Simulation summary

At the r2SCAN on HSE06 geometries level, Cl on O's site next to Zn on Al's site in α-Al2O3 [R-3c] (charge +1, spin 1/2, about C1 symmetry, nucleus: Zn with 3 O at 1.84 to 1.90 Å and 1 Cl at 2.41 Å, part of the defect, 2.77 Å from the atom with the most spin) shows a zinc-67 nuclear quadrupole coupling constant (NQCC) of 53.3 MHz and a Voronoi spin population of the atom of 0.006 electrons. At the hybrid DFT (HSE06) level, a Pb substitutional on Zn in wurtzite ZnO [P6$_3$mc] (charge +1, spin 1/2, about C3v symmetry, nucleus: Zn with 4 O at 1.95 to 2.01 Å, 3.31 Å from the atom with the most spin, mean of 3 alike) shows a zinc-67 nuclear quadrupole coupling constant (NQCC) of 12.6 MHz, a nuclear quadrupole coupling asymmetry η of 0.68, a Voronoi spin population of the atom of 0.001 electrons, a s-projected spin magnetization within the atom's PAW sphere of -0.001 electrons and a d contribution to the site's PAW-sphere spin magnetisation of 0.001 electrons. According to hybrid DFT (HSE06), a Zn substitutional on Sn in tetragonal rutile SnO$_2$ (charge -1, spin 1/2, about Cs symmetry, nucleus: Zn with 6 O at 2.01 to 2.28 Å, part of the defect, 2.28 Å from the atom with the most spin) has a zinc-67 nuclear quadrupole coupling constant (NQCC) of 10.4 MHz, a nuclear quadrupole coupling asymmetry η of 0.10, a Voronoi spin population of the atom of -0.003 electrons, a s-projected spin magnetization within the atom's PAW sphere of -0.001 electrons, a N$_p$↑ − N$_p$↓ in the atom's PAW sphere of -0.002 electrons and a d contribution to the site's PAW-sphere spin magnetisation of 0.001 electrons.